[r2SCAN + spin-orbit coupling] Y4Bi2S9 (P-3c1, no. 165): valence-band spin splitting Δ_v = 0.00 meV, spin-splitting parameter α of the valence band = 0.00 eV Å, conduction band spin-splitting energy = 0.00 meV, conduction-band spin-splitting coefficient α = 0.00 eV Å
[r2SCAN+U+rVV10] Ca3NiCl8 (R-3m): m_e* = 6.30 m_e
[r2SCAN] PbAt4O12 (P-1, no. 2): oxygen 2p occupation number per atom = 4.9, normalized first moment of the occupied O 2p projected density of states about the VBM = -2.09 eV
[r2SCAN] LaCuGa2Al (I-4m2, no. 119): average interband ε₂ between 800 and 2500 nm = 29
[HSE06] Ba2As (Cmc21, no. 36): theoretical bandgap = 0.4 eV
[r2SCAN] Ca2Ir4Ga3Ge (P-4m2, no. 115): volume-normalized absorption cross section of a small nanosphere in water (400–700 nm) = 17 μm²/μm³, volume-normalized absorption cross section of a small nanosphere in water (700–1350 nm) = 5.2 μm²/μm³
[r2SCAN+rVV10] Pd5BiSe2 (I4/mmm, no. 139): bare Drude plasma energy = 4.36 eV, unscreened plasma energy (minimum over polarisation directions) = 2.45 eV, lowest plasmon energy ħω_pl = 13.32 eV, total solar absorptance of an opaque surface = 45 %, T_vis of a 10 nm film = 20 %, spectral width of the indefinite-permittivity range = 0.00 eV
[r2SCAN] (NH4)2NaAlF6 (Fm-3m, no. 225): stiffness coefficient c11 = 65.4 GPa, stiffness coefficient c12 = 36.3 GPa, stiffness coefficient c44 = 21.5 GPa
[r2SCAN+U] BiFe(BO3)2 (R-3, no. 148): boron 2p occupation number per atom = 1.0, normalized first moment of the occupied B 2p projected density of states about the VBM = -5.07 eV, oxygen 2p occupation number per atom = 5.0, normalized first moment of the occupied O 2p projected density of states about the VBM = -3.53 eV
[r2SCAN+U] MnZrV2O6 (P1, no. 1): average Bader volume of Mn = 10.1 Å3, average Bader volume of Zr = 10.4 Å3, average Bader volume of V = 8.0 Å3, average Bader volume of O = 12.4 Å3
[r2SCAN] Sr4HfTi3O12 (Cmmm): hull distance = 22 meV/atom, atomization energy per atom = 6.57 eV atom⁻¹, crystal density = 5.76 g cm⁻³, ΔE_f with SOC = -3.481 eV atom⁻¹
[r2SCAN] Sr3Pd2Au2Ge4 (Immm, no. 71): CIELAB lightness L* = 75, redness (a*) = -2, b* value = 8, metric chroma C*_ab = 8
[r2SCAN+rVV10 shifted to the HSE06 gap] C24H16O4 (C2, no. 5): index of refraction along b at a wavelength of 589 nm = 1.65, refractive index for 589 nm light polarised at an angle of 44° to the a-axis = 1.99, refractive index at 589 nm at 34° to the c axis = 2.18
[r2SCAN] Rh3Sn2Ge (Cmcm): heat of formation = -0.5 eV atom⁻¹
[r2SCAN] Li2MgPd3O8 (R-3m, no. 166): VB1–VB2 splitting = 0.40 eV
[r2SCAN] Fe3Cu (Cmmm, no. 65): stiffness coefficient c44 = 25.8 GPa, stiffness coefficient c55 = 112 GPa, stiffness coefficient c66 = 119 GPa
[r2SCAN] Y3MgIr8 (R3m, no. 160): ⟨q_Bader⟩(Y) = 1.75 e, ⟨q_Bader⟩(Mg) = 1.64 e, ⟨q_Bader⟩(Ir) = -0.86 e
[r2SCAN] Y2Rh7P4 (Pmn21, no. 31): yttrium 4d occupation number per atom = 2.1, normalized first moment of the occupied Y 4d projected density of states about E_F = -2.99 eV, rhodium 4d occupation number per atom = 8.3, normalized first moment of the occupied Rh 4d projected density of states about E_F = -3.07 eV, phosphorus 3p occupation number per atom = 3.5, normalized first moment of the occupied P 3p projected density of states about E_F = -5.17 eV
[r2SCAN] SrCo2GeP (I4mm, no. 107): shortest Co–P distance = 2.17 Å, shortest Co–Ge distance = 2.32 Å, shortest Sr–P distance = 3.19 Å
[r2SCAN] KCd2Zn2P3 (R-3m, no. 166): Cd 4d PDOS at E_F (states/eV/Cd atom) = 0.003, Zn 3d PDOS at E_F (states/eV/Zn atom) = 0.001, P 3p PDOS at E_F (states/eV/P atom) = 0.033
[r2SCAN] CsCl-type ZrZn: heat of formation = -0.3 eV atom⁻¹
[r2SCAN] ordered CoPtGe0.5Si0.5 (P4mm, no. 99): magnitude of C_Q(Ge) = 15.9 MHz, max. NQR freq. (Ge) = 2.64 MHz, principal component of the electric field gradient at the silicon site = -2.34 ×10²¹ V/m², (V_xx − V_yy)/V_zz at the Si site = 0.00
[r2SCAN] Ca2Mg3Pd (R-3m, no. 166): real part of the dielectric function at 633 nm = -13, imaginary relative permittivity (2nk) at 633 nm = 6.3
[r2SCAN] Y3P2S (Immm, no. 71): ⟨q_Bader⟩(Y) = 1.83 e, ⟨q_Bader⟩(P) = -1.97 e, ⟨q_Bader⟩(S) = -1.56 e